AlNbC2 (space group P63mc)
functional: WC
m_e*: 0.49 mₑ

Li3VRuO5 (space group P-1)
functional: PBE+U
highest spin magnetic moment among all atomic sites: 1.860 μ_B